compound; space group; system; functional; net magnetization [μB/atom]
trigonal IrMnLiO6; P-31m, no. 162; -; v2-sregTM; 0.22
tetragonal TaRuPb2O6; P4/mmm, no. 123; at 5 GPa; TPSS; 0.10